Simulation summary

| compound | system | theory | remark | net spin on all the Si atoms [electrons] | net spin on all the Ta atoms [electrons] |
|---|---|---|---|---|---|
| Si | interstitial Ta, charge state 0, total spin 1/2, approximate point group C3v | HSE | sensitive to the k-mesh | 0.64 | 0.36 |